PtSn$_{4}$ in P3$_{1}$21, trigonal; DFT (r2SCAN); bulk modulus K 72 GPa
CdSSeSn in Pmm2, orthorhombic, at 8 GPa; optB86b-vdW; near-Fermi-level density of states (DOS, window half-width ≈ 0.2 eV) 0.241 states/eV per atom